Computed values

* Pt(111)/w-Al0.67Sc0.33N(0001)/Pt(111) capacitor in short circuit, 8 cation planes thick, ordered alloy with zigzag chains of the rarer cation, fcc Pt strained to fit the film, abrupt single-domain model, polarized from bottom to top, with one added H atom in the bottom electrode, one per 55 Å², neutral cell, planes counted from the interface that the polarization points away from: r2SCAN+rVV10 (remark: not checked against measurements) density of states at the Fermi level in cation plane 1 0.020 per eV per cation, density of states at the Fermi level in cation plane 2 0.0028 per eV per cation, density of states at the Fermi level in cation plane 3 0.00034 per eV per cation, density of states at the Fermi level in cation plane 4 0.00010 per eV per cation, density of states at the Fermi level in cation plane 5 0.00035 per eV per cation, density of states at the Fermi level in cation plane 6 0.00076 per eV per cation